Simulation summary

Calculations on a Bi_Au center in AuBa2S3 in C2/m, No. 12 (1 in 5) with DFT-PBEsol yield a D(E) averaged from about 0.4 eV below to about 0.4 eV above EF of 0.115 states/eV per atom. With DFT-r2SCAN, we obtain for a neutral Ir vacancy in Ir2Rh9Co in P4/mmm (48-atom cell) (remark: not the ground state) a D(E) averaged from about 0.4 eV below to about 0.4 eV above EF of 1.152 states/eV per atom, a spin polarization near the Fermi level of -0.64 %, a net spin magnetisation per cell of 12.56 μB and a maximum local spin moment of 2.269 μB. Calculations on a H_i (q = 0) center in AlNbHf2 in Cmcm, No. 63 (32-atom cell, from the pure elements) with DFT-r2SCAN yield a formation energy of -0.13 eV. Calculations on a Re_Nb center in ilmenite-type NbLiO3 (1 in 8) with DFT-r2SCAN (remark: doubtful) yield a maximum local spin moment of 1.011 μB.